When a surface Zn atom (bonded to 3 O, and to Cl of the adsorbate; 1.5 Å below the adsorbate-free surface's top heavy atom; one of 2 alike) beside reacted HCl (split into Cl (on Zn) and H (on O)) on clean amorphous InGaZnO4 (adsorbed at an areal density of 0.86/nm²) is calculated with HSE06 ΔSCF on r2SCAN+rVV10 geometries (remark: its lab check passed, but had no case like this; one small patch, and a learned potential made the glass; its calibration, in a metal, may not carry over; other products may be lower), the Zn 2p3/2 XPS binding energy referred to the vacuum level of the surface before adsorption and calibrated to a single measured peak is 1027.63 eV.
We ran r2SCAN meta-GGA on an O vacancy with one H inside, in amorphous InZnO (cation ratio In:Zn = 1:2) (net charge 0, bond lengths: H-Zn 1.76 Å, H-In 1.86/2.38 Å, closest H-O contact: 2.43 Å) (remark: a learned potential made the glass) and found that its Bader atomic charge of H is -0.45 e.
When substitutional Sb at a Si dangling-bond site back-bonded to three N atoms near the SiO2/Si3N4 interface (within non-crystalline Si3N4, 2.0 Å from interface no. 1) is calculated with HISS (remark: one site in one model; a metastable level in HSE06; the defect moves or rebonds away from this site; the same calculation in HSE06 missed its lab check), the -1/-2 CTL referenced to the VBM of amorphous Si3N4 is 3.58 eV.
We ran r2SCAN meta-GGA on Mo/Si-terminated A15 Mo3Si(100) under a thin melt-quenched Al2O3 layer (layer of 52 atoms per nm², mean of 2 samples, 95 Å² surface cell) (remark: a learned potential made the layer) and found that its mean Mo-Al bond length at the interface with the substrate, added-atom bonds only is 2.95 Å and its mean Mo-O bond length at the interface with the substrate, added-atom bonds only is 2.21 Å.
We ran r2SCAN+rVV10 on a polar o-phase (Pca21) HfO2 (010) film with 8 layers of metal ions and vacuum on both sides (polar axis: c, adsorbed H2O: 2 per face, cell area: 26 Å²) (remark: not checked against measurements) and found that its relative change in interlayer spacing from the bulk value for cation layers 1 and 2 (layer 1 at the surface, mean of the two faces) is -1.2 %, its relative change in interlayer spacing from the bulk value for cation layers 2 and 3 (layer 1 at the surface, mean of the two faces) is 0.0 %, its relative change in interlayer spacing from the bulk value for cation layers 3 and 4 (layer 1 at the surface, mean of the two faces) is -0.1 % and its relative change in interlayer spacing from the bulk value for cation layers 4 and 5 (layer 1 at the surface, mean of the two faces) is 0.0 %.
When gaseous TaF5(CO)⁺ (doublet, rearranged, cation of: carbonylpentafluorotantalum) is calculated with ωB97X-D3(BJ), the zero-point energy is 0.542 eV, the harmonic wavenumber of the lowest-frequency vibration is 56 cm-1 and the maximum harmonic vibrational wavenumber is 1827 cm-1.
We ran r2SCAN+rVV10 on one CH4 molecule in p-OSG (SiCOH) with 2 CH3 per 3 Si (cell composition Si27C18O45H54) (most stable site in a single supercell, center 2.82 Å from the nearest unperturbed host atom, shortest guest–host distance d(H–H) = 2.53 Å) (remark: not checked against measurements; the glass is a bond-switching model) and found that its solution energy E_sol (gas-phase reference, negative = bound) is -0.25 eV and its ZPE term in the dissolution energy is 0.03 eV.
We ran r2SCAN+rVV10 on layer-ordered Si-doped m-HfO2 (P21/c, 12.5% of cations, consecutive cation planes filled in turn normal to the polar phase's a direction) (Hf28Si4O64 supercell, cell shape and volume relaxed to zero stress) and found that its mean Z* of Si is 4.09 e, its mean Z* of Hf is 5.10 e and its mean Z* of O is -2.49 e.
When the dissociative (e,2e) ionization of gas-phase TiCl4(OH2) to H2O⁺ and neutral TiCl4 is calculated with PBE0-D3(BJ)//ωB97X-D3(BJ) (remark: not checked against measurements), the thermochemical onset at 0 K is 12.70 eV.
When MoO2Br2 adsorbed on a full inhibitor layer of bis(dimethylamino)dimethylsilane (bound by SiMe2(NMe2)2 → SiC4H12N* + C2H6N*; 1.1 per nm²), less one molecule per cell, on bare TiN(100) (1.78 nm² cell, gas at 10 Pa) is calculated with transition-state theory on r2SCAN+rVV10 (remark: not checked against measurements; its electronic state is in doubt; with estimated vibrations), the log10 θ_mol,eq (fractional, non-reactive) at 400 °C is 0.0.
When Mn substituting for Si at the coincidence interface of C54 TiSi2(001) with Si-terminated 3C-SiC(111) (one solute atom per 0.59 nm², matched at 3:7 surface cells, rotated by 10.7°, SiC strained by 1.6% and 1%, with a the shortest axis and c the longest) is calculated with r2SCAN meta-GGA (remark: this method missed its lab check; an idealized interface, with no sites tried inside the SiC), the solute-induced change in the work of separation per solute atom in the Rice-Wang model, solute on the TiSi2 side after fracture (negative = embrittling) is 0.33 eV and the shift in the work of separation per unit interface area due to segregation, for cleavage leaving the solute on TiSi2 is 0.09 J/m².
We ran r2SCAN meta-GGA on the γ-line for a rigid shift of 1/2[1-10] on the (110) plane of hafnium mononitride (space group Fm-3m) (2% biaxial compressive strain in the plane) (remark: not checked against measurements) and found that its unstable stacking energy, atoms relaxed only perpendicular to the fault plane is 1387 mJ/m², its normalised shear displacement at the peak of the γ-line, out-of-plane relaxation only is 0.33 and its maximum restoring stress, relaxation along the plane normal only is 25.32 GPa.
We ran r2SCAN on r2SCAN+rVV10 geometries on the reaction Si-O + NH3 → Si-NH2 + H-O of one molecule with one Si-O bond in amorphous carbon-doped silicon oxide (SiCOH) with a methyl/Si molar ratio of unity (represented by Si22C22O33H66) (averaged over 3 representative bonds) (remark: the same calculation in r2SCAN+rVV10 missed its lab check on reaction energies; the glass is a bond-switching model) and found that its energy of reaction from the separated gas molecule and glass, negative when energetically favored is 0.70 eV.
When the reaction Si3H8(g) → SiH(SiH3)2* + H* (dissociative adsorption) at the two atoms of one dimer (bare Ge and bare Ge) on Si(001)-(2×1):H surface, apart from the reacting sites (slab model with a 2.36 nm² lateral cell) is calculated with RPBE//r2SCAN+rVV10 (remark: r2SCAN+rVV10 missed its lab check on barriers), the activation barrier relative to the adsorbed state is 0.48 eV, the saddle-point energy relative to the separated reactants is 0.65 eV, the reverse activation barrier Ea(rev) is 1.63 eV and the ΔE‡_overall, largest rise from any state to a subsequent one is 0.65 eV.
We ran a collision-limit estimate on r2SCAN-D4//PBE0-D3(BJ) on the gas-phase reaction [LuMe3]2 → 2 LuMe3 (remark: not checked against measurements) and found that its upper-bound log10 k(p→∞) at 200 °C, with k in s⁻¹ is -6.1, its upper-bound log10 k(p→∞) at 300 °C, with k in s⁻¹ is -1.7 and its upper-bound log10 k(p→∞) at 400 °C, with k in s⁻¹ is 1.3.
When a nearest-neighbor N_C–H_i pair in 4H-silicon carbide (4H polytype, charge +1, spin 1/2, on the quasi-cubic site of C, about Cs symmetry, nucleus: Si with 4 C at 1.87 to 1.89 Å, 2.46 Å from the atom with the most spin) is calculated with HSE06 hybrid DFT (remark: this charge is never the stable one; the isotropic part lacks core polarization), the ²⁹Si HFC Axx (principal value of smallest magnitude) is -21.3 MHz, the middle principal silicon-29 HFC value by magnitude is -21.7 MHz and the largest-magnitude principal value of the ²⁹Si hyperfine tensor is -27.2 MHz.
We ran r2SCAN+rVV10//rev-vdW-DF2 on the reaction SiH2N(CH3)2* → N(CH3)2* + SiH2* on Ni/Si-terminated NiSi(111) (remark: the same calculation in rev-vdW-DF2 missed its lab check) and found that its Ea from the adsorbed reactant is 0.67 eV.
When the gas-phase dissociation HfCl2(NEt2) → HfCl2 + NEt2 is calculated with B2GP-PLYP-D3(BJ)//ωB97X-D3(BJ) (remark: not checked against measurements; spin-contaminated), the bond cleavage energy at 0 K is 4.21 eV.
We ran r2SCAN meta-GGA on an O atom (bonded to 1 In and 4 Zn; to 1 In and 3 Zn without the defect; 2.86 Å from the defect) at an O vacancy holding one H (charge +1; as H on metal; the missing O was bonded to 1 In and 3 Zn; nearest metals Zn at 1.9 Å, In at 1.9 Å, Zn at 2.1 Å, Zn at 2.6 Å and Zn at 3.3 Å) in amorphous In-Zn oxide (In:Zn = 1:1) (remark: not checked against measurements; a learned potential made the glass; without the cell's charged background, about 0.2 eV higher per unit of positive charge; with the core hole its sign may differ) and found that its O 1s binding energy shift without final-state effects, relative to the O average in the defect-free film is -0.23 eV and its defect-induced initial-state shift in the O 1s binding energy of the same atom is 0.20 eV.
When the aqueous [TaCl2(OH)3(H2O)] complex (octahedral structure, 2S + 1 = 1) is calculated with ωB97M-V/SMD//B3LYP-D4 with no outer waters, the lowest Ta–Cl bond order (Wiberg) is 0.64, the largest WBI among the Ta–Cl bonds is 0.68, the minimum tantalum–hydroxide Wiberg bond index is 0.94, the maximum tantalum–hydroxide bond order (Wiberg) is 1.08 and the WBI for the Ta–O_water bond is 0.31.
When Ir_Ru in ruthenium aluminide (space group Pm-3m) is calculated with RPBE (remark: not checked against measurements), the formation energy relative to the most stable Ir site in the extreme Ru-rich limit, where a native defect has zero formation energy is 0.00 eV, the formation energy relative to the most stable Ir site in the extreme Al-rich limit, where a native defect has zero formation energy is 0.00 eV and the formation energy above that of the most favorable Ir site, for chemical potentials at the middle of their allowed range is 0.00 eV.
We ran optB88-vdW//rev-vdW-DF2 on NH3 adsorbed on the Ru(10-15) surface (remark: the same calculation in rev-vdW-DF2 missed its lab check) and found that its adsorbate binding energy (negative = attractive) is -1.33 eV.
We ran RPBE//rev-vdW-DF2 on the dissociation of adsorbed Ir(CH2CHCH2) into adsorbed Ir and CH2CHCH2 on the Si-terminated (011) surface of IrSi (lattice parameters b < a < c) (remark: the surface itself rearranges; the barrier may be far too high, as the path may not begin at the reactant's lowest pose) and found that its Ea from the adsorbed reactant is 1.45 eV.
When one Xe atom in amorphous SiO2 network averaging 1/6 OH group per Si atom (model stoichiometry Si36O75H6) (transition state with closest guest–host pair Xe···O at 2.89 Å, in one cell's bottleneck, bounded by a ring of 12 Si plus 12 O and centred 2.36 Å from the nearest atom of the glass without the guest) is calculated with r2SCAN+rVV10 (remark: the glass is a bond-switching model), the net atomic charge on Xe (Bader) is 0.05 e, the maximum displacement magnitude among the glass matrix atoms is 0.96 Å and the ΔE_strain of the amorphous host is 0.59 eV.
We ran ωB97M-V//ωB97X-D3(BJ) on dissociative electron capture by gaseous SnBrI to give SnBr + I⁻ (remark: not checked against measurements) and found that its thermochemical onset at 0 K is -0.37 eV.
When titanium-doped HfO2 in the polar Pca2_1 phase, Ti on 9.38% of cation sites (mechanically free, single Hf29Ti3O64 SQS, monodomain, long axis as 1, polarization as 3, sign of P taken from the fluorite reference) is calculated with DFT-LDA (remark: not checked against measurements), the elastic constant C44 is 92 GPa, the elastic constant C55 is 94 GPa and the elastic constant C66 is 139 GPa.
We ran ωB97M-V//ωB97X-D3(BJ) on the gas-phase ion-pair formation e⁻ + SnMe2(OMe)2 → SnMe2(OMe)⁺ + OCH3⁻ + e⁻ (remark: not checked against measurements) and found that its thermochemical onset at 0 K is 8.48 eV.
We ran transition-state theory on rev-vdW-DF2//r2SCAN+rVV10 on tricarbonyl(trimethylenemethane)ruthenium adsorbed on a full inhibitor layer of acetylacetone (enol) (bound by Hacac → C5H7O2* + ½ H2; 2.7 per nm²) on bare Cu(111) surface (at a gas pressure of 10 Pa, in a 1.48 nm² simulation cell) (remark: not checked against measurements; it binds more strongly between the inhibitors; rates may be too high at low temperature; with estimated vibrations) and found that its log10 θ_mol,eq (fractional, non-reactive) at 250 °C is -11.5.
When an O vacancy (charge +1; the missing O was bonded to 1 In and 3 Ga; nearest metals Ga at 1.6 Å, Ga at 1.8 Å, Ga at 2.3 Å, In at 2.4 Å and Ga at 3.2 Å) in amorphous 1:3:2 indium-gallium-zinc oxide is calculated with r2SCAN meta-GGA (remark: not checked against measurements; a learned potential made the glass; this form is never the stable one in HSE06), the standard deviation σ of the entire In, Ga and H hyperfine pattern in ESR is 37.2 mT, the standard deviation of the complete electron paramagnetic resonance line shape from hyperfine coupling to all indium, gallium and hydrogen nuclei but the single largest contributor is 25.4 mT and the spin participation ratio (as a fraction of a cell of about 170 atoms) is 0.055.
We ran rev-vdW-DF2 on the band of the N-C stretch of CH2 bonded to C and N (mixed with the N-C stretch of CH3 bonded to N; skeletal bend at Si bonded to N and three Si; one mode per cell) at the reacting site after the step Si-H* + Hf(NEtMe)4 → Si-NEtMe* + HfH(NEtMe)3 on Si(100)-(2×1), with one H on each dimer atom (1.2 nm² cell) (remark: the product may have lower forms) and found that its bond length averaged over the stretching bonds is 1.464 Å.
We ran DFT-LDA on wurtzite GaN co-doped with Sr (4.17% of cation sites) and Ti (4.17% of cation sites) (stress-free, Ga44Sr2Ti2N48 SQS supercell, one configuration) (remark: the same calculation in r2SCAN+rVV10 missed its lab check) and found that its ε∞ perpendicular to c is 5.96 and its out-of-plane optical dielectric constant (parallel to c) is 6.16.
We ran r2SCAN meta-GGA on a Zn atom (bonded to 4 O; 3.22 Å from the defect) at an O vacancy holding two H (charge 0; as two H on metals; the missing O was bonded to 2 In and 2 Ga; nearest metals Ga at 1.7 Å, Ga at 2.2 Å, In at 2.4 Å, In at 2.4 Å and Zn at 3.6 Å) in amorphous In-Ga-Zn oxide (In:Ga:Zn = 4:2:3) (remark: such values missed their lab check; a learned potential made the glass) and found that its ⁶⁷Zn quadrupole coupling C_Q (eQV_zz/h) is 23.3 MHz and its electric-field-gradient (EFG) asymmetry η is 0.69.